First-principles data

Within HSE06 hybrid DFT, a neutral Zn vacancy (next to 2 Pd and 10 Zn) in PdZn7 (space group Fm-3m) (32-atom cell) is found to have a near-Fermi-level density of states (DOS, window half-width ≈ 0.4 eV) of 0.203 states/eV per atom. A substitutional Pt impurity at the Au site (next to 2 Au, 2 In and 3 Sn) in Au4InSn2 (space group Pbam) (1 in 16) was studied in r2SCAN meta-GGA (remark: doubtful), where its near-Fermi-level density of states (DOS, window half-width ≈ 0.4 eV) equals 0.297 states/eV per atom. Within HSE06 hybrid DFT, a substitutional Bi impurity at the Sb site in MgPd2Sb (space group Fm-3m) (1 in 8) is found to have a near-Fermi-level density of states (DOS, window half-width ≈ 0.4 eV) of 0.251 states/eV per atom. TaPtTe5 (space group P21/m) was studied in DFT-LDA, where its near-Fermi-level density of states (DOS, window half-width ≈ 0.4 eV) equals 0.286 states/eV per atom. β-BiFeO3 (space group Pnma) was studied in DFT-LDA (remark: not the ground state), where its near-Fermi-level density of states (DOS, window half-width ≈ 0.4 eV) equals 0.678 states/eV per atom, its spin polarization around the Fermi energy equals -57.73 % and its maximum site-projected spin moment equals 2.552 μ_B. When BiFeO3 (R3c) is measured, the ordered moment is 3.75 μB (for Fe). Within HSE06 hybrid DFT, Ge substituting for Si (4-fold site) in Y2Ni4AlSi3 (space group C222) (1 in 9) is found to have a near-Fermi-level density of states (DOS, window half-width ≈ 0.4 eV) of 0.419 states/eV per atom. Within SCAN+rVV10, a neutral Pd-on-Pt antisite defect (site 2 of 4) in Pt9Pd2Au (space group P4/mmm) (24-atom cell) is found to have a near-Fermi-level density of states (DOS, window half-width ≈ 0.4 eV) of 1.395 states/eV per atom. TiNbCo2Pt2Al2 (space group C222) was studied in AM05+SOC, where its near-Fermi-level density of states (DOS, window half-width ≈ 0.4 eV) equals 0.717 states/eV per atom, its maximum site-projected spin moment equals 0.422 μ_B and its magnitude of the largest atomic orbital magnetic moment equals 0.016 μ_B.